Calculated properties

Calculations on AuCo4Ta (space group F-43m, cubic) (spin polarisation off) with HSEsol yield a density of states within about 0.2 eV of the Fermi level of 1.007 states/eV per atom.